transition-state theory on r2SCAN+rVV10 predicts that a single Mo adatom on Cu(100) with Al in a quarter of its top layer (remark: not checked against measurements; the added element's arrangement is assumed; the prefactor is assumed, and may be tenfold off) has an adatom-surface atom exchange rate per path at 25 °C of 17000 s⁻¹, an adatom-surface atom exchange rate per path at 100 °C of 770000 s⁻¹, an adatom-surface atom exchange rate per path at 250 °C of 5.9e+07 s⁻¹ and an adatom-surface atom exchange rate per path at 400 °C of 6.5e+08 s⁻¹.